compound & space group & method & shear modulus [GPa] & Young's modulus [GPa] \\
\hline
Th2Ru2In & Cmmm & DFT (PBEsol) & 39 & 103 \\
HgScHf2N2 & P63/mmc, no. 194 & DFT (r2SCAN) & 108 & 268 \\
NbGeSb & P4/nmm & DFT (r2SCAN) & 92 & 224 \\
Ti4Co7Ge4 & Fd-3m, no. 227 & DFT (r2SCAN) & 96 & 246 \\
Rh2Ir2Cu & P-3m1, no. 164 & DFT (r2SCAN) & 130 & 339 \\
Sc4Ge3 & I-43d & r2SCAN+rVV10 & 57 & 141 \\
PaPdGa4Sb & P4/mmm & DFT (r2SCAN) & 41 & 107 \\
La3AlTiS7 & P63 & DFT (r2SCAN) & 30 & 77 \\
OsSbAs & Pmn21, no. 31 & r2SCAN+rVV10 & 114 & 278 \\
Ta2V3S8 & C2/m & DFT (r2SCAN) & 50 & 122 \\
Nb4Fe5Ni2Si & C2/m, no. 12 & DFT (r2SCAN) & 87 & 225 \\
Ba6CuSb2 & P-62m & DFT (r2SCAN) & 11 & 27 \\
ZrTi3C2 & P-3m1, no. 164 & DFT (r2SCAN) & 52 & 138 \\
Zr2Ge2As & Amm2 & DFT (r2SCAN) & 70 & 173 \\
ScHfOs2 & Fm-3m & DFT (r2SCAN) & 104 & 267 \\
Rb2Ti(IO3)6 & R-3 & DFT (r2SCAN) & 22 & 53 \\
H2BPO5 & P1, no. 1 & r2SCAN+D4 & 31 & 71 \\
RbBaTaO4 & P4/nmm, no. 129 & r2SCAN+rVV10 & 48 & 125 \\
ZnAl2GeN4 & I-4 & DFT (r2SCAN) & 118 & 297 \\
YScPd2 & Fm-3m, no. 225 & DFT-LDA & 28 & 78 \\
LuPa3N4 & R-3m, no. 166 & DFT (r2SCAN) & 108 & 279 \\
TiMoN2 & Pnma, no. 62 & DFT (r2SCAN) & 216 & 532 \\
NaWO3 & P4/mbm, no. 127 & DFT (r2SCAN) & 112 & 273 \\
Lu2SCl4 & C2/c & DFT (r2SCAN) & 7 & 19 \\
LuAl3Te6 & P-31c, no. 163 & r2SCAN+rVV10 & 10 & 23 \\
Rh2InSb & Fm-3m, no. 225 & DFT (r2SCAN) & 21 & 61 \\
CaY14HfON15 & P4/mmm, no. 123 & r2SCAN+D4 & 129 & 309 \\
PF5 & P63/mmc & r2SCAN+rVV10 & 8 & 19 \\
Ho2ZrRe2Si3 & Cmcm & DFT (r2SCAN) & 70 & 180 \\
Ta3PdGa2C & Fd-3m, no. 227 & DFT (r2SCAN) & 131 & 327 \\
CsPt3Ga4 & P4/mmm, no. 123 & r2SCAN+rVV10 & 15 & 39 \\
Ir4Si5 & P21/m & DFT (r2SCAN) & 108 & 277 \\